- a-SiO2 slab with 4.1 surface OH per nm², reaction W(CO)6 → W(CO)5* + CO at a full inhibitor layer of (dimethylamino)trimethylsilane (bound by SiMe3(NMe2) + H* → SiC3H9* + C2H7N; 2.8 per nm²), less one molecule per cell,, slab cell with a surface area of 1.45 nm²: r2SCAN+rVV10 (remark: one patch of a glass that a learned potential made; the slab has a lower form) reacting W-O distance at the transition state 3.03 Å, reacting W-C distance at the transition state 3.14 Å